Task: estimate the r2SCAN result for Gd2YMg3Rh2Cu [Amm2].
Answer: bulk resistivity times mean free path along the axis where the product is largest 27.9 ×10⁻¹⁶ Ω m² and degree of transport spin polarisation -8 %

Task: estimate the r2SCAN result for Bi₂RuZr₄ [I4/mcm, tetragonal].
Answer: Zr 4d electron count per atom (filled states) 3.0, band center ε_4d − E_F of occupied Zr states -1.95 eV, Ru 4d electron count per atom (filled states) 7.2, band center ε_4d − E_F of occupied Ru states -2.84 eV, Bi 6s electron count per atom (filled states) 1.7 and band center ε_6s − E_F of occupied Bi states -11.21 eV

Task: estimate the r2SCAN result for PdBa₄O₆ [R-3c, rhombohedral].
Answer: m_e* (DOS) 9.6 m₀, 300 K effective density of conduction-band states N_C 7.5e+20 per cm³, energy of the next conduction band above the lowest one 0.00 eV, m_h 1.5 m₀, valence band DOS mass 1.5 m₀ and effective density of states in the valence band at room temperature 4.5e+19 per cm³

Task: estimate the r²SCAN+rVV10 result for C₈H₁₄O₁₀S₂ [P2₁, monoclinic].
Answer: energy above the convex hull 222 meV/atom, crystal binding energy relative to isolated atoms 4.41 eV/atom and calculated density 1.79 g/cm^3

Q: What does r2SCAN give for Ca2PtCu3Ga4 [P-4m2]?
A: The hyperbolic spectral bandwidth Δ(ħω) is 0.00 eV and the mean interband ε″ (800–2500 nm) is 46.

Task: estimate the r²SCAN+rVV10 result for InYSe₃ [R3m, rhombohedral].
Answer: Pugh's ductility index (B/G) 1.93, v_l 3.44 km/s, transverse acoustic velocity 1.90 km/s, average sound velocity 2.12 km/s, Debye temperature θ_D 206 K and theoretical minimum κ_L 0.43 W m⁻¹ K⁻¹

Q: What does r²SCAN+rVV10 give for AlY₆Sb₂ [P-62m, hexagonal]?
A: The Sb 5p electron count per atom (filled states) is 3.9 and the band center ε_5p − E_F of occupied Sb states is -3.31 eV.

Task: estimate the r2SCAN result for GaNiNb [P-6m2, hexagonal].
Answer: niobium electric field gradient (V_zz) -15.2 ×10²¹ V/m², quadrupole asymmetry parameter for niobium 0.00, Nb quadrupolar coupling constant C_Q (absolute value) 118 MHz, highest zero-field quadrupole resonance frequency of the Nb nuclei 19.7 MHz, nickel electric field gradient (V_zz) 4.59 ×10²¹ V/m² and quadrupole asymmetry parameter for nickel 0.01